Calculated properties

Compound; System; Method; d_min(Rh_ads-Rh_surf) [Å]; Largest Rh-C bond length inside the adsorbate [Å]; Longest C-C bond length in the adsorbate [Å]
Rh(cod) adsorbed on Rh(111) precovered with 4.0 N per nm²; 1.01 nm² cell, cod: 1,5-cyclooctadiene; rev-vdW-DF2; 2.70; 2.21; 1.54